Simulation summary

The reaction Ge-Ge + CH3OH → Ge-OCH3 + H-Ge of one molecule with one Ge-Ge bond in GeSe in the amorphous state (min. found across such bonds) was studied in r2SCAN on r2SCAN+rVV10 geometries (remark: the same calculation in r2SCAN+rVV10 missed its lab check on reaction energies; a learned potential made the glass), where its energy of reaction from the separated gas molecule and glass, negative when energetically favored equals 0.99 eV.

Osmium diffusion via vacancies in tetragonal MoSi2 (molybdenum disilicide) in I4/mmm (occupying the Mo lattice site, associated with a missing Mo atom) was studied in RPBE on r2SCAN geometries (remark: the same calculation in r2SCAN missed its lab check; may not be converged with the cell's size; an upper bound), where its diffusion activation energy at constant vacancy concentration equals 5.62 eV.

The etch step (*O)3Si(OSi(CH3)3) + HF(g) + H2O(g) → (*O)2SiF(OSi(CH3)3) + *OH + H2O(g) (HF breaking the Si-O back bond, with H2O as the proton's relay) on amorphous SiO2 surface with OSiMe3 and OH coverages of 2.1 and 2.1 nm⁻², respectively (at the silicon atom originally bound to oxygen at 1.59, 1.61, 1.65 and 1.65 Å, with the 1.61 Å bond being cleaved, 1.45 nm² slab model) was studied in rev-vdW-DF2//r2SCAN+rVV10 (remark: r2SCAN+rVV10 missed its lab check on barriers; a better way to the gas may need less; one patch of a glass that a learned potential made; one site of one small amorphous model; the saddle covers only part of the step), where its effective activation energy Ea,eff (largest rise from any state to any subsequent state, desorption included) equals 0.93 eV.

Within rev-vdW-DF2, the S_Co defect 2.1 Å beneath the Al/Co-terminated (110) surface of CoAl (optimized geometry has S off its nominal site) (remark: this method missed its lab check on pure metals; metastable, as a structure with a displaced host atom lies lower) is found to have an E_sub (S vs. H2S(g) − H2(g), Co vs. FM solid Co) of 1.31 eV and an impurity segregation energy, E(this site) − E(same site type 4.1 Å deep) of -1.31 eV.

Within RPBE on rescaled PBEsol geometries, the (113) surface plane of cubic TiN (titanium nitride) in Fm-3m (unreconstructed step vicinal to Ti-terminated (111), second-lowest-energy edge termination in PBEsol at midway chemical potentials, least-coordinated atom Ti with 3 neighbours, 0.33 excess N per step period relative to bulk and terraces) (remark: not checked against measurements) is found to have a surface formation energy (chemical potentials midway between the pure elements' limits) of 2.3 J/m².

atomic S on the Al-terminated Al3Ta(110) surface (1.4 S atoms/nm², most stable site) was studied in BEEF-vdW on rescaled rev-vdW-DF2 geometries (remark: the same calculation in rev-vdW-DF2 missed its lab check on pure metals), where its adsorption energy of S relative to H2S(g) − H2(g) (negative = exothermic) equals -1.84 eV.

the reaction Cu(dmap)2* + H* → Cu(dmap)* + Hdmap* on Al-terminated θ-CuAl2(001) precovered with 16.4 H per nm² (1.83 nm² cell, Hdmap: 1-dimethylamino-2-propanol, dmap: 1-dimethylamino-2-propoxide) was studied in rev-vdW-DF2 (remark: this method missed its lab check on clean surfaces' barriers; the surface itself rearranges; a bond is so stretched that an adsorbate may be little more than its pieces; the layer rearranges into a higher form than its reference, and a lower one may exist; an adsorbed state may be short-lived; it may split as it lands; the barrier may be far too high, as the path may not begin at the reactant's lowest pose; may include a further rebuilding of the surface), where its transition-state energy relative to the separately adsorbed reactants equals 3.13 eV.

Within ωB97X-D3(BJ), the bimolecular oxidative-addition reaction between RhH(PF3)3(g) and H2O(g) producing RhH2(OH)(PF3)3(g) is found to have an activation entropy ΔS‡ at 298 K and 1 bar for the singlet pathway from isolated reactants of -149.6 J/(mol K) and a ZPVE term in the enthalpy barrier for the singlet channel with respect to infinitely separated reactants of -0.8 kJ/mol.

A surface Ru atom (bonded to H and 9 Ru; level with the adsorbate-free surface's top heavy atom) beside intact adsorbed SiH2(NHtBu)2 on clean Ru(0001) surface (areal coverage of 0.63 per square nanometer) was studied in r2SCAN+rVV10 (remark: at best metastable, as a reacted form is lower), where its bonded Ru–H distance equals 2.03 Å, its smallest bonded Ru–Ru distance equals 2.60 Å and its largest bond length d(Ru–Ru) equals 2.73 Å.

Within r2SCAN on HSE06 geometries, a calcium substitutional on aluminum in alpha-aluminum oxide in R-3c (charge +2, spin 3/2, about C3 symmetry, nucleus: Ca with 6 O at 2.16 to 2.27 Å, part of the defect, 4.12 Å from the atom with the most spin) (remark: the ground state is unsure; the isotropic part lacks core polarization) is found to have a ⁴³Ca Fermi contact coupling of -9.85 MHz and an anisotropic ⁴³Ca hyperfine constant b (A∥ = a + 2b) of 0.84 MHz.

Within PBE0-D3(BJ)/SMD//B3LYP-D4, aqueous Sc-N scission with HF2⁻ as the etching species (ScCl2(H2O)-NHSc(OH)2(H2O) cluster for ScN) (3 additional explicit waters, etchant concentration 1 mol/L, via initial coordination of the entering group to the metal) (remark: this method missed its lab check; rough, as its top isn't a saddle; the metal has fewer neighbors than in many solids, so may react far more easily than its film; the metal may hold too few waters; ωB97M-V's barriers on metals are below measured ones; forms with a further bridge, which can be much lower, were left out) is found to have a Gibbs free energy barrier at 25 °C (largest rise from the reactants or any preceding minimum) of 50.3 kJ/mol and a decadic logarithm of the Eyring–Polanyi rate per bond in s⁻¹ at 25 °C with etchant at 1 mol dm⁻³ of 4.0.

An O atom (bonded to 4 Zn; 3.97 Å from the defect) at an O vacancy (charge 0; the missing O was bonded to 4 Zn; nearest metals Zn at 1.3 Å, Zn at 1.7 Å, Zn at 1.8 Å, Zn at 2.9 Å and Zn at 3.5 Å) in a-GaZnO (Ga:Zn = 1:5) was studied in HSE06 on r2SCAN geometries (remark: such values missed their lab check; a learned potential made the glass), where its oxygen-17 quadrupolar coupling C_Q equals -2.40 MHz.

AlH2Br(ads) → AlH2(ads) + Br(ads) on the W(110) surface was studied in RPBE//rev-vdW-DF2, where its reaction barrier measured from the adsorbed reactant equals 0.80 eV and its TS energy vs. gas-phase reactant equals -2.11 eV.

Within r2SCAN+rVV10, one He atom in Ta3N5 in the amorphous state (remark: not checked against measurements; a learned potential made the glass) is found to have a permeation energy barrier ΔE_perm (top of the easiest pathway through the glass, with the free gas as zero), median value for 5 cells of 1.77 eV and a zero-point-corrected permeation barrier (maximum along the most favorable pathway through the glass, referenced to the isolated gas-phase species, median of 5 simulation cells) of 1.86 eV.

Within r2SCAN+rVV10, one H atom on free-standing graphene with a 21.8° tilt boundary of pentagons and heptagons (remark: r2SCAN+rVV10 missed the one such barrier measured; bonds of the sheet break open; the atom probably desorbs more easily than it passes) is found to have a sheet-crossing barrier Eb referenced to the landing site of 2.98 eV.

Within DFT-r2SCAN, dissolved Ag in IrSi in Pnma (rich limits set by the pure elements or spontaneous vacancies, ignoring other compounds) (remark: this method missed its lab check) is found to have a Q (V_Si mechanism, equilibrium, Ir-rich, from the most stable site) of 3.21 eV and an equilibrium Ea for Si-vacancy-assisted diffusion from the ground-state site, Si-rich of 7.60 eV.